{"formula": "RhAgRbKF6", "sg": "F-43m, No. 216", "xc": "r2SCAN", "remark": "doubtful: the cell and its end members may not have kept one structure", "enthalpy of mixing ΔH_mix from the Fm-3m end members Rb2AgRhF6 and K2AgRhF6 [meV per atom]": 0.581}